First-principles data

## AgCaCl3 [Cmcm]
r2SCAN results
theoretical density: 3.52 g/cm^3
cohesive energy (E_coh): 3.62 eV atom⁻¹

## LaRhGe [Pnma]
r2SCAN results
theoretical density: 8.52 g/cm^3
E_compound − E_competing phases: 31 meV per atom
cohesive energy (E_coh): 5.37 eV atom⁻¹
total DOS at the Fermi energy: 0.31 per eV per atom

## MoRhSi [Pnma]
r2SCAN results
theoretical density: 9.02 g/cm^3
E_compound − E_competing phases: 43 meV per atom
cohesive energy (E_coh): 5.83 eV atom⁻¹
total DOS at the Fermi energy: 0.40 per eV per atom

## N3Br [Pmc21]
r²SCAN+D4 results
theoretical density: 2.00 g/cm^3
E_compound − E_competing phases: 852 meV per atom

## RbIn(OH)4 [C2]
r2SCAN results
theoretical density: 4.02 g/cm^3
E_compound − E_competing phases: 25 meV per atom
cohesive energy (E_coh): 3.77 eV atom⁻¹

## AgNbO3 [Pmc21]
r2SCAN results
theoretical density: 6.70 g/cm^3
cohesive energy (E_coh): 5.64 eV atom⁻¹
lab value: AgNbO3 (perovskite type): density 6.782 g/cm³ (X-ray cell volume)

## Al4CrO5(OH)5 [Cmc21]
r²SCAN+rVV10 results
theoretical density: 3.33 g/cm^3
E_compound − E_competing phases: 20 meV per atom
cohesive energy (E_coh): 5.36 eV atom⁻¹

## Na2CaGeO4 [P21212]
r2SCAN results
theoretical density: 3.38 g/cm^3
cohesive energy (E_coh): 4.64 eV atom⁻¹

## BaCuGe [P63/mmc]
r2SCAN results
theoretical density: 5.83 g/cm^3
E_compound − E_competing phases: 70 meV per atom
cohesive energy (E_coh): 3.68 eV atom⁻¹
total DOS at the Fermi energy: 0.69 per eV per atom

## filled skutterudite LaFe4Sb12
r2SCAN results
theoretical density: 7.84 g/cm^3
E_compound − E_competing phases: 46 meV per atom
cohesive energy (E_coh): 3.26 eV atom⁻¹
total DOS at the Fermi energy: 0.23 per eV per atom

## LiTmCu2O4 [P-1]
r2SCAN results
theoretical density: 6.98 g/cm^3
E_compound − E_competing phases: 68 meV per atom

## (HF)3(NF3) [R-3]
r²SCAN+D4 results
theoretical density: 1.86 g/cm^3
E_compound − E_competing phases: 16 meV per atom